{"compound": "SnMgS2", "space_group": "No. 99", "system": "under 4 GPa", "method": "rev-vdW-DF2", "cell parameter a [angstrom]": 4.800, "lattice parameter c [angstrom]": 14.83, "density ρ [g cm⁻³]": 4.026, "average nearest-neighbor distance [angstrom]": 2.553, "S-site bond length averaged over the 4 nearest neighbours [angstrom]": 2.597}
{"compound": "Au2Ni3Sn2", "space_group": "No. 8", "system": "ε_[010] = -2.4%, uniaxial", "method": "DFT (PBE)", "cell parameter a [angstrom]": 11.82, "cell parameter along the b axis [angstrom]": 3.975, "lattice parameter c [angstrom]": 5.391, "density ρ [g cm⁻³]": 11.33, "average nearest-neighbor distance [angstrom]": 2.552, "minimum distance from Ni to its nearest neighbors [angstrom]": 2.471}
{"compound": "RuNiGeSi", "space_group": "No. 31", "method": "r2SCAN meta-GGA", "cell parameter a [angstrom]": 3.096, "cell parameter along the b axis [angstrom]": 5.510, "lattice parameter c [angstrom]": 6.290, "density ρ [g cm⁻³]": 8.063, "average nearest-neighbor distance [angstrom]": 2.362, "minimum distance from Ge to its nearest neighbors [angstrom]": 2.394}
{"compound": "niobium dioxide (NbO2)", "space_group": "No. 88", "system": "(001) biaxial strain, ε = +0.75%", "method": "DFT (PBEsol)", "cell parameter a [angstrom]": 9.673, "lattice parameter c [angstrom]": 5.952, "density ρ [g cm⁻³]": 5.959, "average nearest-neighbor distance [angstrom]": 1.954, "minimum distance from Nb to its nearest neighbors [angstrom]": 1.933, "maximum first-shell Nb–neighbour separation r_max [angstrom]": 2.165, "lab value": "unstrained NbO2 (tetragonal, I41/a): density = 5.951 g/cm³ (298 K, X-ray density)"}